gas-phase reaction SiH3OCH(CH3)2 → CH3C(CH3)O + SiH4 by optB88-vdW//PBE0-D3(BJ) (remark: the same calculation in ωB97M-V missed its lab check on main-group barriers) → activation enthalpy of an individual reaction step at 298 K 258.6 kJ mol⁻¹
the gas-phase reaction Ga(NEt2) → GaH + EtN=CHMe by ωB97M(2)//PBE0-D3(BJ) (remark: not checked against measurements; the saddle lies below the separated products) → single-step barrier height in enthalpy at 298 K 134.9 kJ mol⁻¹
gas-phase protolysis Ir(EtCp)(cod) + HCl → Ir(cod)Cl + EtCpH, EtCpH: 1-ethylcyclopentadiene, cod: 1,5-cyclooctadiene by ωB97M-V//ωB97X-D3(BJ) (remark: this method missed its lab check on activation energies; the saddle lies below the separated products) → Δ‡H at 298 K (singlet PES, referenced to separated reactants) 100.7 kJ mol⁻¹
the gas-phase reaction MoO2Br2 + HOSiH2OSiH2OH → MoO2(OSiH2OSiH2OH)Br + HBr, second reactant: a molecular model of a pair of neighbouring silanols; surface modeled: silica by PW6B95-D3(BJ)//ωB97X-D3(BJ) (remark: not checked against measurements; a proton relay through the neighboring OH wasn't searched, and can be far lower; another of the model's groups binds in the highest saddle, which may lie too low) → Δ‡H at 298 K (singlet PES, referenced to separated reactants) 2.4 kJ mol⁻¹
gas-phase formation of SnCl3I and SiH2ClI from SnCl4 and SiH2I2 via ligand exchange by ωB97M-V//ωB97X-D3(BJ) (remark: not checked against measurements) → Δ‡H at 298 K (singlet PES, referenced to separated reactants) 100.8 kJ mol⁻¹
gas-phase reaction MoOF4 + Si(NH2)4 → MoO(NH2)F3 + SiF(NH2)3, second reactant: a molecular model of an amino group; surface modeled: silicon nitride by ωB97M-V//ωB97X-D3(BJ) (remark: not checked against measurements) → Δ‡H at 298 K (singlet PES, referenced to separated reactants) -12.0 kJ mol⁻¹
the gas-phase protolysis NbCl5 + H2O2 → Nb(OOH)Cl4 + HCl by ωB97M-V//ωB97X-D3(BJ) (remark: this method missed its lab check on activation energies) → Δ‡H at 298 K (singlet PES, referenced to separated reactants) 14.3 kJ mol⁻¹
gas-phase reaction SiH3(CH2SiMe3) → SiH2 + SiMe4 by r2SCAN-D4//PBE0-D3(BJ) (remark: the same calculation in ωB97M-V missed its lab check) → single-step barrier height in enthalpy at 298 K 272.0 kJ mol⁻¹
gas-phase reaction of RhCl(PF3) with SiH2Cl2 giving the oxidative-addition product Rh(SiH2Cl)Cl2(PF3) by PW6B95-D3(BJ)//ωB97X-D3(BJ) (remark: the same calculation in ωB97M-V missed its lab check on activation energies) → enthalpy barrier at 298 K with respect to the free reactants on the triplet potential energy surface 16.6 kJ mol⁻¹
the gas-phase oxidative addition Ru(cymene) + NH3 → RuH(cymene)(NH2), cymene: p-cymene by ωB97M-V//ωB97X-D3(BJ) (ωB97X-V for some structures) (remark: this method missed its lab check on activation energies) → Δ‡H at 298 K (singlet PES, referenced to separated reactants) 26.6 kJ mol⁻¹
gas-phase reaction Si(CH3)3(NHSi(CH3)3) + cyclo[CH2SiH2CH2SiH2] → Si(CH3)3(CH2SiH2CH2SiH2NHSi(CH3)3), second reactant: a molecular model of a carbosilane ring of two Si; surface modeled: a low-k organosilicate by ωB97M-V//ωB97X-D3(BJ) (remark: not checked against measurements) → Δ‡H at 298 K (singlet PES, referenced to separated reactants) 155.8 kJ mol⁻¹
gas-phase reaction Rh(acac)(COD) + SiH2Cl2 → RhH(SiHCl2)(acac)(COD), acac: acetylacetonate, cod: 1,5-cyclooctadiene by PW6B95-D3(BJ)//ωB97X-D3(BJ) (remark: the same calculation in ωB97M-V missed its lab check on activation energies) → Δ‡H at 298 K (singlet PES, referenced to separated reactants) 3.5 kJ mol⁻¹
gas-phase reaction Ta(NtBu)(NEtMe)3 + H2 → Ta(NtBu)H(NEtMe)2 + HNEtMe by ωB97M-V//PBE0-D3(BJ) (remark: not checked against measurements) → ΔH^‡ at 298 K for one step, referenced to isolated reactants 104.9 kJ mol⁻¹, activation Gibbs energy ΔG‡ at 298 K and 1 bar for a single step, with separated reactants as the zero of energy 142 kJ mol⁻¹, activation Gibbs energy ΔG‡ at 500 K and 1 bar for a single step, with separated reactants as the zero of energy 168 kJ mol⁻¹, activation Gibbs energy ΔG‡ at 700 K and 1 bar for a single step, with separated reactants as the zero of energy 195 kJ mol⁻¹
the gas-phase abstraction Ru(PhEt)(chd) + H → Ru(cyclo[C(CH2CH2)CHCHCHCHCH])(chd) + H2, PhEt: ethylbenzene, chd: 1,3-cyclohexadiene by ωB97M-V//ωB97X-D3(BJ) (remark: this method missed its lab check on activation energies) → activation enthalpy ΔH‡ at 298 K for the doublet pathway from isolated reactants 39.5 kJ mol⁻¹
gas-phase abstraction Ru(C6H6)(chd) + CH3 → Ru(cyclo[CH2CHCHCHCHCH])(C6H6) + CH4, chd: 1,3-cyclohexadiene by PW6B95-D3(BJ)//ωB97X-D3(BJ) (remark: the same calculation in ωB97M-V missed its lab check on activation energies) → activation enthalpy ΔH‡ at 298 K for the doublet pathway from isolated reactants 22.2 kJ mol⁻¹
gas-phase reaction GeMe3(NHEt) → GeMe3(NH2) + C2H4 by ωB97M(2)//PBE0-D3(BJ) (remark: not checked against measurements) → single-step barrier height in enthalpy at 298 K 269.9 kJ mol⁻¹